[PBE0] Mn2ZrTiO6 (space group R3): calculated band gap = 3.30 eV
[PBE0] hexagonal lanthana (space group P-3m1): calculated band gap = 6.14 eV [experiment: band gap = 5.8 eV (hexagonal)]
[GGA-PBE] LuSc2AlN4 (space group I-4m2): calculated band gap = 0.29 eV
[GGA-PBEsol] SiC3 (space group Imm2), +3% uniaxial strain along [100]: calculated band gap = 0.65 eV
[GGA-PBE] HfTiSi2O8 (space group Pm): calculated band gap = 1.76 eV
[WC] NiW (space group P4/mmm): calculated band gap = 0.00 eV
[PBE+D3] MgCuP (space group Pnma), +2% biaxial strain in the (100) plane (remark: doubtful: the gap is so narrow that the bands may be crossed or inverted): calculated band gap = 0.09 eV
[GGA-PBEsol] Si2GeO6 (space group C222), -1.6% biaxial strain in the (001) plane: calculated band gap = 4.58 eV
[GW (G0W0@PBE)] CsTlCl2 (space group P-3m1): calculated band gap = 5.60 eV
[LDA] HfSnSSe3 (space group P3m1), +3% biaxial strain in the (0001) plane, other dimensions held: calculated band gap = 0.40 eV
[LDA (VWN)] TiVO4, two-dimensional structure: calculated band gap = 0.00 eV
[GGA-PBEsol] CoPdGe2 (space group Pmn21), +1.5% uniaxial strain along [100]: calculated band gap = 0.00 eV